Formula	Space group	System	Method	Remark	Result
zinc-blende silicon carbide	-	H<sub>i</sub>, defects of charge +1 at 1 × 10²⁰ cm⁻³, no scattering by free electrons or holes	r²SCAN + T-matrix and Boltzmann transport	this method missed its lab check on dopants that give free carriers; the defect's scattering is probably a little low; rough, as an atom is too loosely held to be harmonic; its structure depends on the supercell's size	lattice thermal conductivity at 300 K (free paths limited by boundaries to 20 nm) 33.1 W/(m K); lattice thermal conductivity at 300 K (free paths limited by boundaries to 100 nm) 82.2 W/(m K); lattice thermal conductivity at 300 K (free paths limited by boundaries to 1000 nm) 147 W/(m K)
monoclinic hafnium oxide	-	H<sub>i</sub>, charge state -1, free-carrier scattering neglected, defect concentration 1 × 10²⁰ cm⁻³, directionally averaged	PBEsol (partly with r²SCAN force constants) + T-matrix and Boltzmann transport	the same calculation in r2SCAN missed its lab check on dopants that give free carriers; the defect's scattering is probably a little low; the host's anharmonic force constants fit less well than usual	lattice thermal conductivity at 300 K (with only the defect's force-constant change, as if it had no mass) 11.5 W/(m K)
wurtzite AlN	-	Bi on Al's site, neutral, 1e20 defects/cm³, averaged over directions	r²SCAN + T-matrix and Boltzmann transport	this method missed its lab check	lattice thermal conductivity at 300 K (free paths limited by boundaries to 20 nm) 27.4 W/(m K); lattice thermal conductivity at 300 K (free paths limited by boundaries to 100 nm) 53.3 W/(m K); lattice thermal conductivity at 300 K (free paths limited by boundaries to 1000 nm) 74.1 W/(m K)
zinc-blende gallium arsenide	-	Li<sub>Ga</sub>, defects of charge -2 at 1 × 10²⁰ cm⁻³, no scattering by free electrons or holes	r²SCAN + T-matrix and Boltzmann transport	this method missed its lab check on dopants that give free carriers; the change in the bonds probably reaches beyond the atoms calculated	lattice thermal conductivity at 300 K (with only the defect's mass change) 34.7 W/(m K)
cubic indium phosphide	F-43m	Pb<sub>In</sub>, charge state +1, free-carrier scattering neglected	r²SCAN + T-matrix and Boltzmann transport	this method missed its lab check on dopants that give free carriers; the defect's scattering is probably a little low	lattice thermal conductivity at 300 K (1e17 defects/cm³) 64.0 W/(m K); lattice thermal conductivity at 300 K (1e18 defects/cm³) 61.8 W/(m K); lattice thermal conductivity at 300 K (1e19 defects/cm³) 50.1 W/(m K); lattice thermal conductivity at 300 K (1e20 defects/cm³) 28.4 W/(m K); lattice thermal conductivity at 300 K (1e21 defects/cm³) 12.4 W/(m K)
cubic gallium phosphide	-	vanadium incorporated on the gallium sublattice, charge q = 0, 2S = 2	HSE06 (partly with r²SCAN force constants) + T-matrix and Boltzmann transport	the same calculation in r2SCAN missed its lab check; leaves out scattering by the defect's spin or reorientation; from a small supercell, whose images affect the defect strongly	lattice thermal conductivity at 300 K (1e17 defects/cm³) 114 W/(m K); lattice thermal conductivity at 300 K (1e18 defects/cm³) 113 W/(m K); lattice thermal conductivity at 300 K (1e19 defects/cm³) 106 W/(m K); lattice thermal conductivity at 300 K (1e20 defects/cm³) 70.3 W/(m K); lattice thermal conductivity at 300 K (1e21 defects/cm³) 29.2 W/(m K)
c-boron nitride	-	Si<sub>N</sub>, charge state -1, free-carrier scattering neglected	HSE06 (partly with r²SCAN force constants) + T-matrix and Boltzmann transport	the same calculation in r2SCAN missed its lab check on dopants that give free carriers; the defect's scattering is probably a little low	lattice thermal conductivity at 300 K (1e17 defects/cm³) 903 W/(m K); lattice thermal conductivity at 300 K (1e18 defects/cm³) 890 W/(m K); lattice thermal conductivity at 300 K (1e19 defects/cm³) 796 W/(m K); lattice thermal conductivity at 300 K (1e20 defects/cm³) 519 W/(m K); lattice thermal conductivity at 300 K (1e21 defects/cm³) 242 W/(m K)
ZnInGaO<sub>4</sub> (indium gallium zinc oxide)	R3m	Fe<sub>i</sub>, ordered cell, q = +3, 5 unpaired spins, no phonon-electron scattering, isotropic average	PBEsol (partly with r²SCAN force constants) + T-matrix and Boltzmann transport	the same calculation in r2SCAN missed its lab check on dopants that give free carriers; the defect's scattering is probably a little low; leaves out scattering by the defect's spin or reorientation; the real, disordered material conducts heat much less well	lattice thermal conductivity at 300 K (1e17 defects/cm³) 23.2 W/(m K); lattice thermal conductivity at 300 K (1e18 defects/cm³) 23.0 W/(m K); lattice thermal conductivity at 300 K (1e19 defects/cm³) 21.3 W/(m K); lattice thermal conductivity at 300 K (1e20 defects/cm³) 15.0 W/(m K); lattice thermal conductivity at 300 K (1e21 defects/cm³) 7.49 W/(m K)
beta-silicon nitride	-	Fe<sub>Si</sub>, isotropic average, defect density 1e20 cm-3, -2 charge state, 4 unpaired spins, electron-phonon scattering not included	PBEsol (partly with r²SCAN force constants) + T-matrix and Boltzmann transport	the same calculation in r2SCAN missed its lab check on dopants that give free carriers; leaves out scattering by the defect's spin or reorientation; may not be converged in the phonon mesh; this method makes the pure crystal's conductivity far too high; sensitive to a small gap between the defect's levels	lattice thermal conductivity at 300 K (with only the defect's mass change) 124 W/(m K)
diamond cubic silicon	-	Ir<sub>Si</sub>, neutral charge state, 1 unpaired electron, defect concentration 1 × 10²⁰ cm⁻³	r²SCAN + T-matrix and Boltzmann transport	this method missed its lab check; leaves out scattering by the defect's spin or reorientation; rough, as its electronic state depends on the k-points	lattice thermal conductivity at 300 K (with only the defect's mass change) 59.4 W/(m K); lattice thermal conductivity at 300 K (with only the defect's force-constant change) 70.2 W/(m K)
zinc-blende GeSi	-	Hf<sub>Ge</sub>, modeled as ordered, uncharged defect, with off-centering of the hafnium atom	HSE06 (partly with r²SCAN force constants) + T-matrix and Boltzmann transport	the same calculation in r2SCAN missed its lab check; rough, as it's largely extrapolated to long waves; from a small supercell, whose images affect the defect strongly; the real, disordered material conducts heat much less well	lattice thermal conductivity at 300 K (1e21 defects/cm³) 9.91 W/(m K)
cubic boron arsenide	-	H<sub>i</sub>, neutral charge state, 1 unpaired electron, defect concentration 1 × 10²⁰ cm⁻³	HSE06 (partly with r²SCAN force constants) + T-matrix and Boltzmann transport	the same calculation in r2SCAN missed its lab check; leaves out scattering by the defect's spin or reorientation; from a small supercell, whose images affect the defect strongly; rough, as an atom is too loosely held to be harmonic	lattice thermal conductivity at 300 K (with only the defect's force-constant change, as if it had no mass) 204 W/(m K)